First-principles data

crystal; space group; method; remark; result
BaAgF₄; I4/mcm, tetragonal; DFT-HSE06; -; sizes of the largest moments within atomic spheres (Ag) 0.62 μB
Sr4Pd3In; Pmm2; DFT-r2SCAN; -; "elastic constant (C11) 50.8 GPa; elastic constant (C12) 28.7 GPa; elastic constant (C13) 27.0 GPa; elastic constant (C22) 57.8 GPa; elastic constant (C23) 30.3 GPa; elastic constant (C33) 52.0 GPa"
CsMnICl6; C2; r2SCAN+U+rVV10; -; "energy above hull 140 meV/atom; density 3.10 g/cm³; formation energy with spin-orbit coupling -1.094 eV/atom"
Y4Sc2C3S3; C2/c; DFT-r2SCAN; -; volume 17.9 Å³ per atom
Ca₂InSnN; P4/mmm, tetragonal; DFT-r2SCAN; -; "width of hyperbolic range 0.00 eV; mean interband ε2 from 800 to 2500 nm 14"
C9H7BrCl3N3; P21; r2SCAN+rVV10; -; "mean Bader charge (C) 0.33 e; mean Bader charge (H) 0.06 e; mean Bader charge (N) -0.96 e; mean Bader charge (Br) -0.03 e; mean Bader charge (Cl) -0.15 e"
Ti₂PdP₂; P6₃/mmc, hexagonal; DFT-r2SCAN; metallic, and in good metals electrons carry most of the heat; "bulk over shear modulus 4.67; longitudinal sound speed 5.88 km/s; transverse sound speed 2.40 km/s; mean sound speed 2.72 km/s; Debye temperature 325 K; minimum lattice thermal conductivity 0.96 W/(m K)"
YAg₂Te₃; C2/m, monoclinic; r2SCAN+rVV10; -; "nearest neighbours (Ag–Te) 2.76 Å; nearest neighbours (Y–Te) 3.01 Å"